1. Mo in Im-3m, interstitial N paired with Cu substituting for Mo, supercell of 108 sites, pair distance 2.49 Å, 2 shared host neighbours, N with 5 neighbouring Mo: r²SCAN closest N-Mo contact 1.92 Å